With PBEsol, we obtain for a lone Ag adatom on 1.5% biaxially compressed Ir(111) (remark: the same calculation in r2SCAN+rVV10 missed its lab check on metal adatoms) a ΔE_ads from the free atom (negative = exothermic) of -2.830 eV.
Calculations on atomic N adsorbed on bare WC(0001), ending in W (coverage 1.14 per nm²) with RPBE (remark: the same calculation in r2SCAN+rVV10 missed its lab check) yield an adsorption energy (negative if bound) of -6.69 eV and an adsorption energy relative to ½ N2 of -1.63 eV.